Calculations on the (110) surface of RuWO5 (Pmma) (4.0 Å film) with r²SCAN+rVV10 yield a DOS within ~0.2 eV of E$_F$ of 0.336 states/eV per atom.
With HSE06, we obtain for the (101) surface of PtAu (P4/nmm) (thickness t = 10.6 Å) a calculated bandgap of 0.00 eV. In the lab, bulk Au0.5Pt0.5 (alloy) shows a band gap of 0 eV (metallic, no gap).